compound; symmetry; system; theory; result
orthorhombic-II HfO2; -; -; r2SCAN; d_max from Hf to its first coordination shell 2.559 Å
monoclinic ordered CaHf0.5Zr0.5Sb0.5P1.5; Pm; +0.5% biaxial strain in the (001) plane; r2SCAN; "d_max from Hf to its first coordination shell 2.887 Å; strain component in the direction normal to (001) -0.392 %"